[r2SCAN+rVV10] ScAsTe (P4/nmm): mass per unit volume = 6.22 g/cm^3, energy above the lowest-energy combination of other phases = 40 meV atom⁻¹, E_coh per atom = 4.38 eV atom⁻¹, DOS at the Fermi level = 0.32 per eV per atom
[r2SCAN] C1 Ge1 Zr3 (#63): mass per unit volume = 6.79 g/cm^3, energy above the lowest-energy combination of other phases = 0 meV atom⁻¹, E_coh per atom = 6.62 eV atom⁻¹, DOS at the Fermi level = 0.49 per eV per atom